First-principles data

m-HfO₂, Ta on the Hf site (Ta_Hf), charge -1, spin 1, about C1 symmetry, nucleus: O with 3 Hf at 2.12 to 2.21 Å and 1 Ta at 2.24 Å, 2.24 Å from the atom with the most spin
functional: HSE06
spin-up minus spin-down p occupation in the atom's PAW sphere: 0.004 electrons

H-terminated Si₀.₅Ge₀.₅(100)-(2×1) with one H per dimer atom, etch step (*Si)SiH3 + *Ge-H → *Si + *Ge + SiH4(g) (SiH4 leaving, with a neighbour's H; once the site has reacted with 2 H2), at the Si initially coordinated to three H (1.48, 1.48, 1.49 Å) and one Si (2.35 Å), cleavage of its 2.35 Å bond, 1.22 nm² surface cell
functional: r²SCAN+rVV10
remark: its k-points omit Γ, so the gap may be too wide; may include the relief of strain in an etched pit; one random arrangement of the alloy
calculated thin-slab band gap including surface states after the reaction step and removal of any gaseous product: 0.68 eV

the aqueous cleavage of the Si-C bond of Si(OSiH3)(OH)2-CH3 (a cluster model of a low-k organosilicate) by OH⁻, 3 further explicit waters, etchant at 1 mol/L, associative path
functional: ωB97M-V/C-PCM//B3LYP-D4
remark: this method missed its lab check
Gibbs free energy of the reactant complex relative to the separated reactants at 25 °C: -8.4 kJ mol⁻¹
Gibbs free energy difference ΔG at 25 °C of transition state 1 (Si-O formation accompanied by H transfer) with respect to the sum of the isolated reactants: 44.4 kJ mol⁻¹
G_rel of the intermediate (adduct, 25 °C, separated reactants as reference): 22.2 kJ mol⁻¹
ΔG of TS2 vs. separated reactants (Si–C cleavage + H transfer, 25 °C): 118.9 kJ mol⁻¹
Gibbs free energy change from the separated reactants to the product complex at 25 °C: -101.3 kJ mol⁻¹

diamond-cubic Ge (Fd3̄m), Hg on a lattice site (Hg_Ge), net magnetization 1 μB (q = -1), 0 μB (q = -2)
functional: HSE06
remark: such values missed their lab check
E(q = -1, R_eq of q = -2) − E(q = -1, R_eq of q = -1): 0.04 eV
mean number of phonons emitted (Huang–Rhys factor) on relaxing in charge state -1 from the charge -2 geometry: 3.4
effective phonon frequency ħΩ for charge state -1 in the -1/-2 configuration coordinate diagram: 12 meV
E(q = -2, R_eq of q = -1) − E(q = -2, R_eq of q = -2): 0.06 eV
mean number of phonons emitted (Huang–Rhys factor) on relaxing in charge state -2 from the charge -1 geometry: 4.1
effective phonon frequency ħΩ for charge state -2 in the -1/-2 configuration coordinate diagram: 14 meV

gaseous MoCl3(NH2), name: amidotrichloromolybdenum
functional: binary-encounter-Bethe (BEB) theory on Hartree-Fock orbitals with an ωB97M-V threshold
remark: not checked against measurements; Hartree-Fock's electronic state may differ from DFT's
total electron-impact ionization cross section Q_ion(10 eV): 0.122 Å²
total electron-impact ionization cross section Q_ion(12 eV): 0.306 Å²
total electron-impact ionization cross section Q_ion(15 eV): 1.73 Å²
total electron-impact ionization cross section Q_ion(20 eV): 5.46 Å²
total electron-impact ionization cross section Q_ion(30 eV): 10.5 Å²
total electron-impact ionization cross section Q_ion(50 eV): 14.6 Å²

Sn-substituted 3C-SiC (F-43m) at a doping level of 1.8×10²¹ atoms/cm³ (3.7% of C lattice positions), periodic dopants in charge state q = 0, undoped lattice parameters from r2SCAN, w/o SOC
functional: r²SCAN
remark: not checked against measurements; the valence band edge is ill-defined
calculated mean energy of the second-lowest impurity band in the gap (above the valence band edge): 1.07 eV
calculated bottom of the second-lowest impurity band in the gap (above the valence band edge): 0.68 eV
calculated top of the second-lowest impurity band in the gap (above the valence band edge): 1.46 eV
filling of the second-lowest impurity band in the gap: 100 %
share on Sn of the second-lowest impurity band in the gap: 33 %
share on Sn's neighbors of the second-lowest impurity band in the gap: 21 %

a-InZnO (In:Zn = 5:1), Zn atom (neighbours O at 1.98, 1.99, 2.09, 2.10 and 2.11 Å; nearest metal Zn at 2.86 Å; 4.25 Å from the defect) at an O vacancy holding two H (charge +1; as two H on metals; the missing O was bonded to 3 In; nearest metals In at 2.1 Å, In at 2.1 Å, In at 2.2 Å, Zn at 3.3 Å and Zn at 3.4 Å)
functional: r²SCAN
remark: a learned potential made the glass; the structure isn't a minimum in HSE06; this form is never the stable one in HSE06
N_s↑ − N_s↓ in the atom's PAW sphere: -0.005 electrons
on-site p spin magnetisation within the PAW radius: 0.000 electrons
d contribution to the atomic spin moment inside the PAW sphere: 0.032 electrons

3C-SiC, K on the C site (K_C)
functional: r²SCAN with HSE06 band edges
trap level E_t − E_v (2+/+): 1.63 eV
trap depth E_c − E_t (2+/+): 0.60 eV

dried a-SiO₂ slab with a free OH coverage of 1.4 nm⁻² and strained Si exposed at the surface, O atom (in C2H3O2; bonded to C) of reacted acetic acid (split into C2H3O2 (on Si) and H (on O)), surface coverage 0.69 nm⁻²
functional: PBEsol ΔSCF on r²SCAN+rVV10 geometries
remark: not checked against measurements; one small patch, and a learned potential made the glass; the surface is metastable, as it has a lower form; other products may be lower
chemical shift ΔE_b of the oxygen 1s binding energy relative to oxygen bonded to carbon in AcOH vapour: -0.10 eV

amorphous Al₂O₃ film surface with an areal OH density of 7.2/nm², reaction AlMe3 → AlMe2* + Me* (AlMe3 = trimethylaluminium), in-plane cell area 1.11 nm², pressure of the gas 10 Pa
functional: transition-state theory on r²SCAN+rVV10
remark: this method missed its lab check on sticking probabilities; includes a surface proton's move; one patch of a glass that a learned potential made; other bonds change too; the product can fall back, so it assumes a further step that takes 1 s; the slab has a lower form; with estimated vibrations
log10 of the net turnover frequency in s⁻¹ at 150 °C, neglecting competing reactions: 0.2
log10 of the net turnover frequency in s⁻¹ at 250 °C, neglecting competing reactions: -0.1
log10 of the net turnover frequency in s⁻¹ at 350 °C, neglecting competing reactions: -0.6
log10 of the net turnover frequency in s⁻¹ at 450 °C, neglecting competing reactions: -2.4

glassy InGaZnO₄, Ga atom (bonded to 4 O; 3.25 Å from the defect) at interstitial H (charge -1; as H on metal; nearest metals Ga at 1.6 Å, Zn at 1.8 Å, Ga at 2.9 Å, In at 3.0 Å and Ga at 3.2 Å)
functional: LAK on r²SCAN geometries
remark: such values missed their lab check; a learned potential made the glass; usually not the lowest form at this charge
⁷¹Ga quadrupolar coupling constant C_Q: 14.6 MHz

clean Si(001)-2×1, band of the Ge-H stretch of GeH bonded to three Si (one mode per cell) at the reacting site after the step GeH4(g) → GeH3* + H* (at neighbouring atoms of two dimers in one row (bare Ge and bare Ge)), 2.4 nm² cell
functional: PBEsol
remark: not checked against measurements; the product may have lower forms
IR intensity per cell with the field normal to the surface: 14 km/mol